Simulation summary

aluminum nitride (AlN), Sc-Zr pair (ScAl–ZrAl), charge -1, spin 1, about Cs symmetry, nucleus: N with 3 Al at 1.87 to 1.89 Å, 1 Sc at 2.13 Å and 1 Zr at 2.71 Å, 2.71 Å from the atom with the most spin by HSE06 => ¹⁴N Fermi contact hyperfine constant -1.11 MHz, ¹⁴N anisotropic hyperfine constant b (A∥ = a + 2b) 0.64 MHz, quadrupolar coupling constant CQ for nitrogen-14 -1.24 MHz, nuclear quadrupole coupling asymmetry η 0.85, site spin magnetisation (Voronoi-cell integration) 0.064 electrons, net s-electron spin within the atom's projector augmented-wave sphere -0.001 electrons
BN in F-43m, Co on B's site, charge 0, spin 1, about Cs symmetry, nucleus: N with 3 B at 1.51 to 1.55 Å and 1 Co at 1.78 Å, 1.78 Å from the atom with the most spin, mean of 2 alike by r²SCAN on HSE06 geometries (remark: in a test radical the isotropic part was over 25% off the all-electron value) => ¹⁴N Fermi contact hyperfine constant 3.83 MHz, ¹⁴N anisotropic hyperfine constant b (A∥ = a + 2b) 2.52 MHz
gallium nitride (GaN), Mn-vacancy pair (MnGa–VN), charge +2, spin 3/2, about Cs symmetry, nucleus: N with 1 Mn at 1.91 Å and 3 Ga at 1.98 to 1.99 Å, 1.91 Å from the atom with the most spin by DD-PBE0 on HSE06 geometries (remark: may be spin-contaminated) => ¹⁴N Fermi contact hyperfine constant -4.54 MHz, ¹⁴N anisotropic hyperfine constant b (A∥ = a + 2b) -2.12 MHz, quadrupolar coupling constant CQ for nitrogen-14 1.01 MHz, site spin magnetisation (Voronoi-cell integration) -0.064 electrons